Simulation summary

r2SCAN run on diamond cubic Si [Fd-3m], Al on Si's site next to interstitial C, charge 0, C2v symmetry, local vibrational mode: the 3rd highest of 3 finished: share of the mode's kinetic energy (on the defect's Al) = 0.40, share of the mode's kinetic energy (on a Si 2.35 Å from the defect's Al, the higher in share of 2 such) = 0.22, share of the mode's kinetic energy (on a Si 2.35 Å from the defect's Al, the lower in share of 2 such) = 0.22, angle of the motion from a ⟨110⟩ direction (for the defect's Al) = 0 degrees
r2SCAN run on 4H-SiC [P63mc], interstitial N, 4H polytype, charge -1, C1 symmetry, local vibrational mode: the highest of 2, an asymmetric C-N-Si stretch finished: share of the mode's kinetic energy (on the defect's N) = 0.65, share of the mode's kinetic energy (on a C 1.44 Å from the defect's N) = 0.27, share of the mode's kinetic energy (on a Si 1.64 Å from the defect's N) = 0.06, angle of the motion from the c axis (for the defect's N) = 69 degrees